DFT results

LuFClI (R3m) (on the lattice of LaFClI) was studied in HSE06+D3(BJ), where its wavenumber of the lowest-lying optical phonon at the Brillouin zone centre (negative if imaginary) equals 41.37 cm-1.